Calculated properties

Task: estimate the HSE06 result for the (100) surface of BaFeSi3 (space group I4mm) (6.4 Å film).
Answer: D(E) averaged from about 0.2 eV below to about 0.2 eV above EF 0.228 states/eV per atom, spin polarization near the Fermi level 42.59 % and maximum site-projected spin moment 2.832 μ_B

Q: What does PBEsol give for a (110)-oriented surface of Au8Zn2Sn (space group C2/m, No. 12) (t_film = 7.7 Å)?
A: The D(E) averaged from about 0.2 eV below to about 0.2 eV above EF is 0.321 states/eV per atom.

Task: estimate the LDA result for a (100)-oriented surface of BaZrIr (space group P4/nmm, No. 129) (t_film = 9.3 Å).
Answer: D(E) averaged from about 0.2 eV below to about 0.2 eV above EF 1.199 states/eV per atom

Task: estimate the HISS result for a (001)-oriented surface of In2Al (space group C2/c, No. 15) (t_film = 11.1 Å) (remark: doubtful).
Answer: D(E) averaged from about 0.2 eV below to about 0.2 eV above EF 0.408 states/eV per atom

Q: What does HISS give for a (001)-oriented surface of Fe2Pd5 (space group C2/c, No. 15) (t_film = 10.5 Å)?
A: The D(E) averaged from about 0.2 eV below to about 0.2 eV above EF is 0.246 states/eV per atom and the spin polarization near the Fermi level is -22.62 %.

Task: estimate the r2SCAN result for a (110)-oriented surface of MgSc3Ni2 (space group P4/mmm, No. 123) (t_film = 4.4 Å).
Answer: D(E) averaged from about 0.2 eV below to about 0.2 eV above EF 0.854 states/eV per atom

Q: What does HSE06 give for a (11-20)-oriented surface of ordered CrW0.5Mo0.5N2 (space group P-6m2, No. 187) (t_film = 5.6 Å)?
A: The D(E) averaged from about 0.2 eV below to about 0.2 eV above EF is 0.123 states/eV per atom, the spin polarization near the Fermi level is 64.84 % and the maximum site-projected spin moment is 2.619 μ_B.

Q: What does HSE06 give for a (100)-oriented surface of Ag2Zn8Ga (space group C2/m, No. 12) (t_film = 6.7 Å)?
A: The D(E) averaged from about 0.2 eV below to about 0.2 eV above EF is 0.236 states/eV per atom.

Task: estimate the HSE06 result for a (001)-oriented surface of Sc6Ru5Sn (space group Immm, No. 71) (t_film = 20.3 Å).
Answer: D(E) averaged from about 0.2 eV below to about 0.2 eV above EF 0.509 states/eV per atom

Q: What does r²SCAN+SOC give for the (11-20) surface of Au2AgInSb (space group P3m1) (6.4 Å film) (remark: doubtful)?
A: The D(E) averaged from about 0.2 eV below to about 0.2 eV above EF is 0.359 states/eV per atom.

Q: What does PBEsol give for a (010)-oriented surface of Au2Ag3 (space group Fdd2, No. 43) (t_film = 10.5 Å) (remark: doubtful: a label or description may not fit the structure that was computed)?
A: The D(E) averaged from about 0.2 eV below to about 0.2 eV above EF is 0.306 states/eV per atom.

Q: What does r2SCAN give for a (10-10)-oriented surface of Y3ZnGa3Ge2 (space group P-62m, No. 189) (t_film = 12.2 Å)?
A: The D(E) averaged from about 0.2 eV below to about 0.2 eV above EF is 0.341 states/eV per atom.

Q: What does HISS give for a (101)-oriented surface of BaYCo4P4 (space group P4/mmm, No. 123) (t_film = 7.0 Å)?
A: The D(E) averaged from about 0.2 eV below to about 0.2 eV above EF is 0.160 states/eV per atom.

Q: What does mBEEF give for the (11-20) surface of SrPd2In (space group R-3m) (11.5 Å film)?
A: The D(E) averaged from about 0.2 eV below to about 0.2 eV above EF is 0.556 states/eV per atom.

Q: What does PBEsol give for Sc5IrNi4 (space group P4/mmm, No. 123)?
A: The D(E) averaged from about 0.2 eV below to about 0.2 eV above EF is 0.608 states/eV per atom, the isotropic shear modulus μ (Hill approximation) is 51.95 GPa, the polycrystalline Young's modulus (Hill) is 137.5 GPa, the elastic constant C11 is 192.8 GPa, the elastic constant C12 is 96.25 GPa and the elastic constant C13 is 102.3 GPa.

Q: What does HSE06 give for a (001)-oriented surface of V11Co (space group Immm, No. 71) (t_film = 18.4 Å)?
A: The D(E) averaged from about 0.2 eV below to about 0.2 eV above EF is 0.846 states/eV per atom.

Q: What does LDA give for a (0001)-oriented surface of Sc4RhNi2 (space group R-3m, No. 166) (t_film = 7.2 Å)?
A: The D(E) averaged from about 0.2 eV below to about 0.2 eV above EF is 0.703 states/eV per atom.

Task: estimate the HSE06 result for ScZr8 (space group P6/mmm, No. 191).
Answer: D(E) averaged from about 0.2 eV below to about 0.2 eV above EF 0.436 states/eV per atom

Q: What does LDA give for a (010)-oriented surface of Ba3Al4 (space group Immm, No. 71) (t_film = 12.7 Å)?
A: The D(E) averaged from about 0.2 eV below to about 0.2 eV above EF is 0.758 states/eV per atom.

Q: What does r2SCAN give for a (100)-oriented surface of YIrZn (space group Cmcm, No. 63) (t_film = 4.1 Å)?
A: The D(E) averaged from about 0.2 eV below to about 0.2 eV above EF is 0.399 states/eV per atom.

Q: What does PBEsol give for a (10-11)-oriented surface of V3Mn2Al2 (space group R-3m, No. 166) (t_film = 7.0 Å)?
A: The D(E) averaged from about 0.2 eV below to about 0.2 eV above EF is 1.035 states/eV per atom, the spin polarization near the Fermi level is -2.83 % and the maximum site-projected spin moment is 2.547 μ_B.

Task: estimate the r2SCAN result for Ba2LuWO6 (space group Fm-3m).
Answer: D(E) averaged from about 0.2 eV below to about 0.2 eV above EF 0.305 states/eV per atom

Q: What does PBEsol give for a (110) film of TiFe2Rh (~8 Å thick, outermost Fe replaced by Os)?
A: The D(E) averaged from about 0.2 eV below to about 0.2 eV above EF is 0.956 states/eV per atom, the spin polarization near the Fermi level is -7.85 % and the maximum site-projected spin moment is 2.670 μ_B.

Q: What does PBEsol give for a (001)-oriented surface of Ba2GaSe (space group Cmcm, No. 63) (t_film = 9.0 Å)?
A: The D(E) averaged from about 0.2 eV below to about 0.2 eV above EF is 0.552 states/eV per atom.

Q: What does r2SCAN give for SrRhBi (space group P21/m, No. 11)?
A: The D(E) averaged from about 0.2 eV below to about 0.2 eV above EF is 0.438 states/eV per atom.

Task: estimate the r²SCAN+SOC result for a (110)-oriented surface of Ta8Ag (space group I4/mmm, No. 139) (t_film = 13.6 Å).
Answer: D(E) averaged from about 0.2 eV below to about 0.2 eV above EF 1.069 states/eV per atom

Q: What does v2-sregTM give for a (110)-oriented surface of SnSeTe (space group C2/m, No. 12) (t_film = 7.6 Å)?
A: The D(E) averaged from about 0.2 eV below to about 0.2 eV above EF is 0.406 states/eV per atom.

Task: estimate the rev-vdW-DF2 result for a (101)-oriented surface of Ag9Cu (space group P4/m, No. 83) (t_film = 10.1 Å) (remark: doubtful: the k-mesh, or the interpolation on it, may be too coarse).
Answer: D(E) averaged from about 0.2 eV below to about 0.2 eV above EF 0.298 states/eV per atom

Task: estimate the PBEsol result for a (10-10)-oriented surface of TiNbSi (space group P-62m, No. 189) (t_film = 5.9 Å).
Answer: D(E) averaged from about 0.2 eV below to about 0.2 eV above EF 1.194 states/eV per atom

Q: What does HSE06 give for a sheet of TaMo3Se8 (space group Pm) (2 layers)?
A: The D(E) averaged from about 0.2 eV below to about 0.2 eV above EF is 0.263 states/eV per atom.

Q: What does r2SCAN give for a (10-10)-oriented surface of HfNiGe (space group P63mc, No. 186) (t_film = 14.0 Å)?
A: The D(E) averaged from about 0.2 eV below to about 0.2 eV above EF is 0.449 states/eV per atom.

Task: estimate the HSE06 result for a (100) film of IrCu (about 11 Å thick ({111} on the underlying cubic axes), with Ag for the outermost Cu).
Answer: D(E) averaged from about 0.2 eV below to about 0.2 eV above EF 0.854 states/eV per atom